Simulation summary

We ran PET-OMAD-S (machine-learned potential) on a substitutional Cd impurity at the Tl site (Cd_{Tl}) in orthorhombic Br1 Cl3 Pd1 Tl2 (space group Amm2) (1 of 8 replaced) and found that its ΔE_sub is 0.64 eV.
We ran r2SCAN meta-GGA on a substitutional Sn impurity at the As site (Sn_{As}) in hexagonal As3 Ge1 Rh6 Sr1 (space group P-6m2) (1 of 9 replaced) and found that its ΔE_sub is 0.57 eV.
We ran r2SCAN meta-GGA on a substitutional In impurity at the Si site (In_{Si}) (site 3 of 4) in trigonal C3 Hf1 Si2 (space group P3m1) (1 of 16 replaced) and found that its ΔE_sub is 3.33 eV.
When a substitutional P impurity at the Te site (P_{Te}) (site 1 of 4) in monoclinic ordered GeS0.25Te0.75 (space group Cm) (1 of 12 replaced) is calculated with LAK (remark: doubtful: it includes the strain energy of another functional's geometry), the ΔE_sub is 0.65 eV.